Simulation summary

bixbyite indium oxide, iron on the indium site, In site with 6 O ligands, mean bond length 2.18 Å, net spin moment 3 μB when the charge is +2 and 4 μB when it is +1, metastable geometry at charge +1 by r2SCAN (remark: a lower electronic state was found; the host also self-traps holes; from an extrapolated curve; such barriers missed their lab check, and real ones can be far lower) => Marcus barrier for hole capture in charge state +1 0.07 eV
amorphous indium gallium oxide with an atomic In:Ga ratio of 1:1, O atom (bonded to 2 In and 1 Ga at 1.90 to 2.14 Å), sample 2, generated by quenching, no defect introduced by LAK on r²SCAN geometries (remark: such values missed their lab check; a learned potential made the glass) => NQCC C_Q for ¹⁷O 5.61 MHz
a-HfO2 (6.7 OH/nm²), surface O atom (bonded to 3 Hf; 3.9 Å below the adsorbate-free surface's top heavy atom) beside intact adsorbed Sn(NMe2)4, θ = 0.84 nm⁻² by r²SCAN ΔSCF on r²SCAN+rVV10 geometries (remark: its lab check passed, but had no case like this; one small patch, and a learned potential made the glass; at best metastable, as a reacted form is lower; a bond of the surface opens) => O 1s core ionization energy (relative to the vacuum level of the surface with no adsorbate, calibrated using one experimental peak) 534.28 eV, binding energy offset of the oxygen 1s photoemission peak from the substrate's own peak -0.07 eV, O 1s BE shift from the substrate line (initial-state part only) -0.12 eV, final-state component of the O 1s CLS (referenced to the substrate line) 0.05 eV
reactant-complex minimum on the gas-phase potential energy surface for SiCl3(CH2CH2CH3) + Si(NH2)(OSiH3)3 → Si(OSiH3)3(NHSiCl2(CH2CH2CH3)) + HCl, singlet; second reactant: a molecular model of an amino group on oxide; surface modeled: silicon oxynitride by ωB97M-V//ωB97X-D3(BJ) (remark: not checked against measurements) => ΔH(298 K) relative to separated reactants -24.3 kJ mol⁻¹
(-111) crystal plane of beta-phase ZrF4, as a surface, reaction Zr* + 4 F* + HI(g) → Zr vacancy + ZrF3I(g) + HF(g) at a top Zr atom (originally bonded to 6 F), 1.80 nm² surface cell by r²SCAN+rVV10 (remark: this method missed its lab check on which materials etch) => overall reaction energy per atom removed 3.05 eV
decomposition of surface-bound CH3N(CH3)CH2CHN(CH2)CH2 to surface-bound CH2CHN(CH2)CH2 and N(CH3)2 on silicon-terminated NiSi2(111) by harmonic transition-state theory on rev-vdW-DF2 (remark: this method missed its lab check on barriers) => log10(kf/s⁻¹) at 200 °C 2.9, log10(kf/s⁻¹) at 300 °C 4.6, log10(kf/s⁻¹) at 400 °C 5.8, log10 of the backward rate constant in site⁻¹ s⁻¹ at 300 °C and unit coverages -3.6
Al(C2H5)2F/CoAl(110) with mixed Al/Co termination by RPBE//rev-vdW-DF2 (remark: the same calculation in rev-vdW-DF2 missed its lab check; some starts fell apart, so it may be short-lived) => adsorption energy, with more negative values meaning stronger binding -0.54 eV, formation energy taking Al(s), CH4(g), HF(g) and H2(g) as the reference states 1.40 eV
gaseous BH2Br⁺, doublet, cation of: bromoborane by ωB97X-D3(BJ) => zero point energy (ZPE) 0.495 eV
clean (0001) surface of ruthenium, C atom (in C2H6N; bonded to 3 H and N; one of 2 alike) of the adsorbed product of the step Ti(NMe2)4 → Ti(NMe2)3* + NMe2*, θ = 0.99 nm⁻² by PBEsol ΔSCF on r²SCAN+rVV10 geometries (remark: not checked against measurements; the product may have lower forms) => C 1s core-level shift (CLS) from C bonded to 3 H and one N in an isolated TDMAT molecule, referred to the vacuum level by adding the adsorbate-free slab's work function -0.50 eV
an extra K atom in amorphous TiO2, Fermi level at mid-gap by r²SCAN+rVV10 on r²SCAN geometries (remark: not checked against measurements; a learned potential made the glass) => lowest-energy charge state 1 e
HF on the (0001) face of β-Si3N4 with surface densities of 6.0 nm⁻² Cl and 6.0 nm⁻² NH, molecular adsorption, coverage 0.67 nm⁻² by HSE06-D3//r²SCAN+rVV10 (remark: not checked against measurements; at best metastable, as a reacted form is lower in r2SCAN+rVV10) => Ead (negative values indicate attraction to the surface) -0.17 eV
gas-phase dissociative ionization e⁻ + AlMe2(OPh) → AlMe(OPh) + CH3⁺ + 2 e⁻ by ωB97M-V//ωB97X-D3(BJ) (remark: not checked against measurements) => thermochemical threshold Eth(0 K) 13.40 eV